| formula | space group | system | experimental value | theory | remark | surface energy γ [J m⁻²] |
|---|---|---|---|---|---|---|
| CoPt2Ni4 | C2/m, monoclinic | (1 1 0) surface plane, thickness t = 10.0 Å | - | r2SCAN | doubtful: it includes the strain energy of another functional's geometry | 2.39 |
| GeSi3C | R-3m, rhombohedral | (11-20) surface plane, thickness t = 7.2 Å | - | PET-OMat-S (machine-learned potential) | - | 1.04 |
| NaBeSb | P63/mmc, hexagonal | (11-20) surface plane, thickness t = 8.3 Å | - | SevenNet-l3i5+D3(BJ) (machine-learned potential) | - | 0.95 |
| Co2Pt2Cu | Imm2, orthorhombic | (0 1 0) surface plane, thickness t = 7.2 Å | - | EAM (force field) | - | 2.35 |
| VPd2NiGe2 | P21/m | (100) surface, 6.2 Å film | - | HSEsol | doubtful: it includes the strain energy of another functional's geometry | 1.15 |
| Mo2VO6 | P42/mnm, tetragonal | (0 0 1) surface plane, thickness t = 8.3 Å | - | r2SCAN | doubtful: the cell's symmetry or starting geometry may have kept it from a lower structure | 1.41 |
| HfAuAg | P4/mmm, tetragonal | (1 1 0) surface plane, thickness t = 9.9 Å | - | MACE-MPA-0 (machine-learned potential) | - | 1.13 |
| BaTiO3 | C2/m, monoclinic | (0 0 1) surface plane, thickness t = 18.1 Å | - | HISS+SOC | doubtful: it includes the strain energy of another functional's geometry | 0.70 |
| ZnSnSbBi | R3m | (11-20) surface, 6.8 Å film | - | PBEsol | - | 0.43 |
| CoTi2Ge2 | P4/mbm, tetragonal | (1 0 0) surface plane, thickness t = 9.1 Å | - | PBEsol | - | 2.02 |
| Au2In | I4/mcm | (101) surface, 13.6 Å film | - | HSE12s | doubtful: it includes the strain energy of another functional's geometry | 0.72 |
| Ag2HgI4 | I-42m, tetragonal | (1 0 1) surface plane, thickness t = 5.7 Å | - | r2SCAN | - | 0.10 |
| TiNbAlN | P-6m2, hexagonal | (11-20) surface plane, thickness t = 6.0 Å | - | SevenNet-l3i5 (machine-learned potential) | - | 1.77 |
| InScN2 | Pmc21, orthorhombic | (0 1 0) surface plane, thickness t = 6.1 Å | - | PBEsol | - | 1.30 |
| Sn | Pa-3, cubic | (1 1 0) surface plane, thickness t = 6.4 Å | Sn (I41/amd): mean surface energy 0.685 J/m² (at the melting point) | PET-OMat-S (machine-learned potential) | doubtful: the cells may differ in a second way, such as a distortion that only some of them made, so their differences needn't come from the stated change | 0.21 |
| EuIn2Ir4Ge4 | I-42m, tetragonal | (1 0 0) surface plane, thickness t = 10.4 Å | - | r2SCAN | - | 1.94 |